| formula | system | functional | remark | length of the shortest molybdenum–molybdenum bond [Å] | longest Mo-Mo bond distance [Å] | bond length between surface Mo and adsorbate Al [Å] |
|---|---|---|---|---|---|---|
| bare Mo(110) | surface Mo atom (bonded to 10 Mo, and to Al of the adsorbate; 0.1 Å below the adsorbate-free surface's top heavy atom) beside intact adsorbed AlMe2(OiPr), coverage 0.89 per nm² | r2SCAN+rVV10 | at best metastable, as a reacted form is lower | 2.58 | 3.24 | 2.66 |